We ran r²SCAN on Li4MnH6 (space group Im-3m) (remark: the magnetic order is undecided) and found that its total magnetic moment per atom is 0.0 μB/atom.